| Crystal | Symmetry | Case | Functional | Remark | Result |
|---|---|---|---|---|---|
| Ni(Me-amd)2 adsorbed on Ni/Si-terminated NiSi(010) (axes b < a < c) | - | Me-amd: N,N'-dimethylacetamidinate | rev-vdW-DF2 | this method missed its lab check; the surface itself rearranges; some starts fell apart, so it may be short-lived | ΔE$_{ads}$ (negative for stable adsorption) -4.97 eV; formation energy relative to Ni(s), CH$_{4}$(g), NH$_{3}$(g) and H$_{2}$(g) 5.47 eV |
| zinc-blende GaP | - | nearest-neighbor Mg$_{Ga}$–O$_{P}$ pair, charge -1, spin 1/2, about Cs symmetry, nucleus: Ga with 4 P at 2.36 to 2.37 Å, 3.9 Å from the atom with the most spin | DD-PBE0 on HSE06 geometries | the isotropic part lacks core polarization | gallium-69 contact hyperfine constant 95.3 MHz; axial hyperfine coupling constant b of ⁶⁹Ga (with A∥ = a + 2b) 4.33 MHz |
| h-BN | P63/mmc | N on B's site next to interstitial H, at the measured lattice, charge 0, spin 1/2, about Cs symmetry, nucleus: N with 1 H at 1.00 Å and 2 B at 1.42 Å, 2.41 Å from the atom with the most spin | PBEsol on HSE06 geometries | the sign means little, as η is near 1 | ¹⁴N nuclear quadrupole coupling constant 1.56 MHz |
| bare amorphous Al2O3 | - | one impact of a neutral 35 eV Ar atom, incident along the normal, aimed at a point 0.1 Å from the middle of the widest gap between the top atoms, on a line that passes 0.60 Å from O 1.6 Å below the top and 1.78 Å from Al 1.7 Å below the top, slab at 0 K, depths below the host's highest atom, negative above it | r²SCAN molecular dynamics | one trajectory, not a mean; a learned potential made the glass | kinetic energy of the impinging particle at a simulation time of 32.8 fs 7.47 eV; kinetic energy of the impinging particle at a simulation time of 45.5 fs 3.24 eV; kinetic energy of the impinging particle at a simulation time of 101.2 fs 1.41 eV; kinetic energy of the impinging particle at a simulation time of 148.7 fs 2.10 eV; kinetic energy of the impinging particle at a simulation time of 202.8 fs 2.98 eV; kinetic energy of the impinging particle at a simulation time of 237.3 fs 2.94 eV |